Computed values

We ran hybrid DFT (HSE06) on Li adatom on free-standing monolayer 2H-MoTe2 (remark: such sites, shapes and spins missed their lab check) and found that its Bader charge of Li for the defect in charge state 0 is 0.89 e, its minimum Li–Te distance for defect charge -1 is 2.63 Å, its perpendicular height of the Li atom above the sheet's outermost atomic plane for q = -1 is 1.59 Å and its Bader charge of Li for the defect in charge state -1 is 0.88 e.
We ran DFT (r2SCAN) on lithium in an interstitial position in ZnO and found that its Bader charge on Li for defect charge state q = +1 is 0.88 e.
We ran DFT (r2SCAN) on interstitial Li in 4H-SiC (space group P63mc) and found that its Bader charge on Li for defect charge state q = +1 is 0.81 e.
When interstitial Li in alpha-As2Te3 (space group C2/m) is calculated with r2SCAN+rVV10, the Bader charge on Li for defect charge state q = +1 is 0.88 e.